When SrCaSi4O10 [P1] is calculated with HSE06 hybrid DFT, the formation energy from the elements is -3.0 eV/atom.